First-principles data

[PBEsol ΔSCF on r2SCAN+rVV10 geometries] fluorinated monoclinic HfO2(-111), with 18.3 F per nm², N atom (bonded to H and 2 C, and to Hf of the surface) of intact adsorbed HNMe2, coverage 0.76 per nm² (remark: not checked against measurements; the surface is metastable, as it has a lower form; a bond of the surface opens): core-level N 1s binding-energy shift (relative to N bonded to H and 2 C in gaseous HNMe2) = 1.22 eV
[r2SCAN on r2SCAN+rVV10 geometries] α-cristobalite SiO2(101) with 4.9 Q³ silanols/nm², C atom (in C10H10LaO3; bonded to H, 2 C and La; C-C 1.42 to 1.51 Å, C-La 2.68 Å) of the adsorbed product of the step O-La(C5H5)2* + O3 → O-La(C5H5)(C5H5O3)* (earlier: LaCp3 binds at O-H and loses Cp as CpH), θ = 0.61 nm⁻² (remark: the product may have lower forms): Bader charge of C (ground state) = -0.20 e, Bader charge of C (with the core hole, counting its charge) = -1.22 e, adsorbate's gain of Bader electrons with the core hole (which overstates the charge transfer) = 0.12